Computed values

Within PBE+D3, a two-dimensional (2D) nanosheet of monoclinic Bi4SeTe5 [Pm] (number of layers: 2) (remark: doubtful) is found to have a VBM depth below vacuum of 5.25 eV. Within DFT-LDA, a two-dimensional (2D) nanosheet of CdI2-type HfSe2 (1-layer) is found to have a VBM depth below vacuum of 5.58 eV.